Computed values

α-cristobalite SiO2(101) surface with 4.9 single silanol groups per nm², band of the O-H stretch of OH bonded to Si (2 modes per cell) at the reacting site before the step O-H* + SiH3(NiPr2) → O-SiH3* + HNiPr2, 1.6 nm² per periodic cell / DFT (PBEsol) / average length of the stretching bonds: 0.979 angstrom
hydroxylated MgO(111), with 13.1 bridging OH per nm², band of the O-H stretch of weakly hydrogen-bonded OH bonded to three Mg (3 modes per cell) at the reacting site after the step O-H* + SiMe3(NMe2) → O-SiMe3* + HNMe2, 0.9 nm² per periodic cell / rev-vdW-DF2 (remark: the product may have lower forms) / average length of the stretching bonds: 0.962 angstrom
β-Si3N4(0001) with 6.0 NH2 and 6.0 NH per nm², band of the antisymmetric N-H stretch of weakly hydrogen-bonded NH2 bonded to Si (the higher in wavenumber of 2 such; one mode per cell) at the reacting site after the step Mo(CO)6 → Mo(CO)5* + CO, 1.5 nm² cell / r2SCAN+rVV10 (remark: the product may have lower forms) / average length of the stretching bonds: 1.009 angstrom / longitudinal Cartesian force constant between the bonded atoms: 42.8 eV/Å² / hydrogen-bond length from H to N or O: 2.35 Å
Si(100)-(2×1), with one H on each dimer atom, band of the Si-Si stretch of Si bonded to C, two Cl and Si (mixed with the symmetric Si-Cl stretch of Cl bonded to Si; motion of the slab's own bonds; one mode per cell) at the reacting site after the step Si-H* + Si(nPr)Cl3 → Si-Si(nPr)Cl2* + HCl, 1.2 nm² cell / r2SCAN+rVV10 (remark: the product may have lower forms) / average length of the stretching bonds: 2.340 angstrom / longitudinal Cartesian force constant between the bonded atoms: 9.1 eV/Å² / portion of the band attributable to the stated motion: 29 %
AlN(10-10), with one F on each top Al and one H on each top N, band of the Al-F stretch of F bonded to Al (one mode per cell), 0.9 nm² per periodic cell / rev-vdW-DF2 / average length of the stretching bonds: 1.681 angstrom
hydroxylated m-HfO2(-111) surface (OH coverage: 2.3 nm⁻² terminal, 2.3 nm⁻² bridging), band of the O-H stretch of OH bonded to Hf (one mode per cell) at the reacting site before the step O-H* + Hf(OMe)4 → O-Hf(OMe)3* + MeOH, 1.3 nm² per periodic cell / DFT (PBEsol) / average length of the stretching bonds: 0.972 angstrom
hydroxylated α-Al2O3(0001) slab bearing 15.3 bridging OH per square nanometer of surface, band of the O-H stretch of OH bonded to two Al (the lower in wavenumber of 2 such; one mode per cell) at the reacting site before the step O-H* + O-HfCl3* → (O)2HfCl2* + HCl (earlier: HfCl4 binds at O-H and loses Cl as HCl), 1.4 nm² per periodic cell / DFT (PBEsol) / average length of the stretching bonds: 0.974 angstrom
OH/H-terminated Ge(100)-(2×1) (one of each per dimer, all OH on the same side of the dimer row), band of the antisymmetric C-H stretch of CH3 bonded to C (6 modes per cell) at the reacting site after the step O-H* + Hf(NEtMe)4 → O-Hf(NEtMe)3* + HNEtMe, 1.3 nm² per periodic cell / rev-vdW-DF2 (remark: the product may have lower forms) / average length of the stretching bonds: 1.102 angstrom